First-principles data

We ran r2SCAN meta-GGA on FeRh₅ in Cmmm, #65 and found that its logarithmic volume derivative of the magnetic moment is 0.62 and its bulk modulus B is 254 GPa. We ran r2SCAN meta-GGA on FePd₆Ga in P4/mmm, #123 and found that its logarithmic volume derivative of the magnetic moment is 0.34 and its bulk modulus B is 180 GPa. We ran r2SCAN meta-GGA on Fe₂IrPt₉ in P4/mmm, #123 and found that its logarithmic volume derivative of the magnetic moment is 0.44 and its bulk modulus B is 262 GPa. When TiCuGa in P6₃/mmc, #194 is calculated with r2SCAN meta-GGA, the logarithmic volume derivative of the magnetic moment is 2.13 and the bulk modulus B is 133 GPa. When Sc₂MnPd₅ in Pbam, #55 is calculated with r2SCAN meta-GGA, the logarithmic volume derivative of the magnetic moment is 0.17 and the bulk modulus B is 144 GPa. We ran r2SCAN meta-GGA on B2 MnNi and found that its logarithmic volume derivative of the magnetic moment is 0.35 and its bulk modulus B is 151 GPa. When Y3MnFe8 in R3m is calculated with r2SCAN meta-GGA, the logarithmic volume derivative of the magnetic moment is 0.77 and the bulk modulus B is 93.3 GPa. We ran r2SCAN meta-GGA on Ba₁₂Pd₆Au in Im3̄, #204 and found that its logarithmic volume derivative of the magnetic moment is 0.36 and its bulk modulus B is 15.6 GPa.